Computed values

AgBrCl, point defect Vac_Cl^0 in a sheet, 36-atom cell by r2SCAN -> vertical distance between the top and bottom atoms 3.370 angstrom, mean outward relaxation of the nearest neighbours around the defect 0.294 angstrom, maximum displacement of a host atom from its unrelaxed position 0.415 angstrom
Pt2S3Se, point defect Te_S (site 1 of 3) in a sheet, 8.33% Te by HSE06 -> vertical distance between the top and bottom atoms 2.814 angstrom, mean dopant-site bond length (CN = 3) 2.613 angstrom, relative change in area per atom 1.561 %
TaPdNiTe3, point defect Vac_Te^0 (next to 3 Pd and 1 Ta) in a sheet, 36-atom cell by PBEsol -> vertical distance between the top and bottom atoms 4.146 angstrom, mean outward relaxation of the nearest neighbours around the defect -0.053 angstrom, maximum displacement of a host atom from its unrelaxed position 0.287 angstrom
gray arsenic (R-3m), nanosheet, 3 layers by r²SCAN+D3(BJ) (remark: doubtful) -> vertical distance between the top and bottom atoms 9.149 angstrom
WSe2, Sc substituting for W in a sheet, 25% Sc by r2SCAN -> vertical distance between the top and bottom atoms 3.346 angstrom, mean dopant-site bond length (CN = 6) 2.635 angstrom, relative change in area per atom 6.848 %
Zr2NbSe6, point defect I_Se (next to 1 Nb and 2 Zr) in a sheet, 1 in 18 by r2SCAN -> vertical distance between the top and bottom atoms 3.613 angstrom, mean dopant-site bond length (CN = 3) 3.004 angstrom
InGa3Se3S, neutral Se vacancy (next to 3 Ga) in a sheet, 48-atom cell by HSE06 -> vertical distance between the top and bottom atoms 5.231 angstrom, mean outward relaxation of the nearest neighbours around the defect -0.132 angstrom, maximum displacement of a host atom from its unrelaxed position 0.511 angstrom
CoTeMoO6, point defect Vac_Mo^0 in a sheet, 36-atom cell by r2SCAN (remark: not the ground state) -> vertical distance between the top and bottom atoms 8.623 angstrom, mean outward relaxation of the nearest neighbours around the defect -0.093 angstrom, maximum displacement of a host atom from its unrelaxed position 1.853 angstrom
WV3Se8, point defect Va_V^0 (site 3 of 3) in a sheet, 36-atom cell by PBEsol -> vertical distance between the top and bottom atoms 3.344 angstrom, mean outward relaxation of the nearest neighbours around the defect -0.054 angstrom, maximum displacement of a host atom from its unrelaxed position 0.108 angstrom
V2CdBr6, point defect Va_Br^0 (next to 1 Cd and 2 V) in a sheet, 27-atom cell by r2SCAN (remark: not the ground state) -> vertical distance between the top and bottom atoms 3.096 angstrom, mean outward relaxation of the nearest neighbours around the defect -0.516 angstrom, maximum displacement of a host atom from its unrelaxed position 1.513 angstrom
InCrS3, neutral In vacancy in a sheet, 20-atom cell by r2SCAN (remark: doubtful) -> vertical distance between the top and bottom atoms 6.015 angstrom, mean outward relaxation of the nearest neighbours around the defect -0.275 angstrom, maximum displacement of a host atom from its unrelaxed position 0.515 angstrom
Ac2SiBr2, point defect Si_Br^0 in a sheet, 35-atom cell by r2SCAN -> vertical distance between the top and bottom atoms 7.346 angstrom, mean outward relaxation of the nearest neighbours around the defect 0.172 angstrom, maximum displacement of a host atom from its unrelaxed position 0.479 angstrom
Sn3Se3S, point defect Se_Sn^0 (next to 2 S and 2 Se) in a sheet, 28-atom cell by PBEsol -> vertical distance between the top and bottom atoms 7.193 angstrom, mean outward relaxation of the nearest neighbours around the defect 0.015 angstrom, maximum displacement of a host atom from its unrelaxed position 0.627 angstrom
Mo2S2SeTe, point defect As_S (site 2 of 2) in a sheet, 8.33% As by r2SCAN -> vertical distance between the top and bottom atoms 3.641 angstrom, mean dopant-site bond length (CN = 3) 2.514 angstrom, relative change in area per atom 1.048 %
Ti2SiAsTe2, point defect As_Ti^0 in a sheet, 24-atom cell by r2SCAN -> vertical distance between the top and bottom atoms 6.816 angstrom, mean outward relaxation of the nearest neighbours around the defect 0.096 angstrom, maximum displacement of a host atom from its unrelaxed position 0.269 angstrom
In3Se4, point defect Vac_In^0 (6-fold site) in a sheet, 28-atom cell by r2SCAN -> vertical distance between the top and bottom atoms 9.700 angstrom, mean outward relaxation of the nearest neighbours around the defect 0.021 angstrom, maximum displacement of a host atom from its unrelaxed position 0.317 angstrom
Pt2SSe3, neutral Se vacancy (site 2 of 6) in a sheet, 36-atom cell by HSE06 -> vertical distance between the top and bottom atoms 2.750 angstrom, mean outward relaxation of the nearest neighbours around the defect -0.028 angstrom, maximum displacement of a host atom from its unrelaxed position 0.120 angstrom
InGaTe2, point defect Vac_Ga^0 in a sheet, 36-atom cell by r2SCAN -> vertical distance between the top and bottom atoms 5.345 angstrom, mean outward relaxation of the nearest neighbours around the defect -0.539 angstrom, maximum displacement of a host atom from its unrelaxed position 1.225 angstrom
CuC4NH3I (P-1), nanosheet, 2 layers by HSE06+D3 -> vertical distance between the top and bottom atoms 12.31 angstrom, average layer-to-layer distance 6.871 angstrom
Sn3S4Se2, neutral S-on-Se antisite in a sheet, 36-atom cell by r2SCAN -> vertical distance between the top and bottom atoms 3.082 angstrom, mean outward relaxation of the nearest neighbours around the defect -0.004 angstrom, maximum displacement of a host atom from its unrelaxed position 0.032 angstrom
TaSnSSe3, Bi substituting for Se (next to 1 Sn and 2 Ta) in a sheet, 16.7% Bi by r2SCAN -> vertical distance between the top and bottom atoms 3.844 angstrom, mean dopant-site bond length (CN = 3) 2.896 angstrom, relative change in area per atom 2.909 %
ScPS4 (scandium thiophosphate), point defect Vac_S^0 (site 2 of 4) in a sheet, 36-atom cell by HSE06 -> vertical distance between the top and bottom atoms 5.021 angstrom, mean outward relaxation of the nearest neighbours around the defect -0.238 angstrom, maximum displacement of a host atom from its unrelaxed position 0.626 angstrom
HfTi2Te6, point defect Hf_Ti^0 in a sheet, 36-atom cell by r2SCAN -> vertical distance between the top and bottom atoms 3.504 angstrom, mean outward relaxation of the nearest neighbours around the defect 0.076 angstrom, maximum displacement of a host atom from its unrelaxed position 0.078 angstrom
SnSSe, point defect S_Se^0 in a sheet, 24-atom cell by HSE06 -> vertical distance between the top and bottom atoms 3.188 angstrom, mean outward relaxation of the nearest neighbours around the defect -0.010 angstrom, maximum displacement of a host atom from its unrelaxed position 0.028 angstrom
TiSn3S2Se6, point defect Te_S (next to 2 Sn and 1 Ti) in a sheet, 12.5% Te by HSE06 -> vertical distance between the top and bottom atoms 3.500 angstrom, mean dopant-site bond length (CN = 3) 2.847 angstrom, relative change in area per atom 0.788 %
GeSSe, point defect As_Se in a sheet, 12.5% As by r2SCAN -> vertical distance between the top and bottom atoms 3.174 angstrom, mean dopant-site bond length (CN = 2) 2.501 angstrom, relative change in area per atom 1.172 %
TlHF2, film, in (100) orientation,, about 9 Å thick (on the ordered crystal's own axes), with Cl for the outermost F by PBEsol -> vertical distance between the top and bottom atoms 8.804 angstrom, nearest-neighbour separation between a substitutional atom and the host film 1.684 angstrom
RhTeBr, point defect Vac_Rh^0 in a sheet, 36-atom cell by PBEsol -> vertical distance between the top and bottom atoms 5.043 angstrom, mean outward relaxation of the nearest neighbours around the defect 0.029 angstrom, maximum displacement of a host atom from its unrelaxed position 0.183 angstrom
TiMo4S8Se2, point defect Vac_S^0 (site 2 of 8) in a sheet, 30-atom cell by r2SCAN -> vertical distance between the top and bottom atoms 3.374 angstrom, mean outward relaxation of the nearest neighbours around the defect -0.027 angstrom, maximum displacement of a host atom from its unrelaxed position 0.128 angstrom
PdCo2Ta4Se12, neutral Se vacancy (site 6 of 6) in a sheet, 38-atom cell by PBEsol -> vertical distance between the top and bottom atoms 4.909 angstrom, mean outward relaxation of the nearest neighbours around the defect 0.028 angstrom, maximum displacement of a host atom from its unrelaxed position 0.332 angstrom
NbCr2Se6, neutral Se vacancy (next to 1 Cr and 2 Nb) in a sheet, 27-atom cell by PBEsol -> vertical distance between the top and bottom atoms 3.439 angstrom, mean outward relaxation of the nearest neighbours around the defect 0.445 angstrom, maximum displacement of a host atom from its unrelaxed position 0.654 angstrom
Zr2Se3Te, neutral Se-on-Te antisite in a sheet, 36-atom cell by r2SCAN -> vertical distance between the top and bottom atoms 3.419 angstrom, mean outward relaxation of the nearest neighbours around the defect -0.024 angstrom, maximum displacement of a host atom from its unrelaxed position 0.040 angstrom